DFT results

According to HSE06, orthorhombic silver indium sulfide has a ΔEf of -0.56 eV/atom.